Q: What does r²SCAN give for an O atom (bonded to 1 In and 2 Ga; 2.84 Å from the defect) at interstitial H (charge -1; as H on metal; nearest metals Zn at 1.7 Å, In at 1.8 Å, Zn at 2.9 Å, In at 3.2 Å and Ga at 3.3 Å) in amorphous InGaZnO4 of low density (4.75 g/cm³) (remark: not checked against measurements; a learned potential made the glass; usually not the lowest form at this charge; without the cell's charged background, about 0.2 eV higher per unit of positive charge; with the core hole its sign may differ)?
A: The initial-state O 1s core-level binding energy shift relative to the O average in the defect-free film is 0.29 eV and the change in the atom's initial-state O 1s binding energy on introducing the defect is 0.12 eV.